Simulation summary

Crystal	Symmetry	Theory	Result
BaHg2F6	P-31m, trigonal	r²SCAN	distance to the next valence band 0.05 eV
Mg2In6Ga	C2/m	r²SCAN	interband ε2 (0.5 eV) 187; interband ε2 (0.75 eV) 103; interband ε2 (1 eV) 66; interband ε2 (1.25 eV) 48; interband ε2 (1.5 eV) 35; interband ε2 (2 eV) 19